Ta at the coincidence interface of Ru(0001) with Ta-terminated WC-type TaN(0001), lowest-energy site, one solute atom per 1.01 nm², 16:13 surface unit cell match, twist angle 13.9°, TaN strain 2.2% and 2.2% by r2SCAN (remark: an idealized interface, with no sites tried inside the TaN) → d_min(Ta-Ru) at the Ta solute 2.62 Å, Bader partial charge of the Ta impurity atom 1.41 e, on-site moment of the Ta solute by Hirshfeld population analysis 0.00 μB, Voronoi volume VV of solute Ta 14.2 Å3
interfacial Ta at coincident Mo(110)/Ru(0001), most stable solute site, one solute atom every 1.05 nm², 15:16 match of surface cells, rotated 24.7°, Ru strained 3% and 0.9% in-plane by r2SCAN (remark: an idealized interface, with no sites tried inside the Ru) → d_min(Ta-Ru) at the Ta solute 2.59 Å, d_min(Ta-Mo) at the Ta solute 2.74 Å, Bader partial charge of the Ta impurity atom 0.86 e, Voronoi volume VV of solute Ta 16.2 Å3
Ta at the (10-12)[1-210] symmetric tilt grain boundary in hcp Ru, most stable site, one solute atom per 0.69 nm² by r2SCAN → d_min(Ta-Ru) at the Ta solute 2.60 Å, Bader partial charge of the Ta impurity atom 1.40 e, Voronoi volume VV of solute Ta 15.2 Å3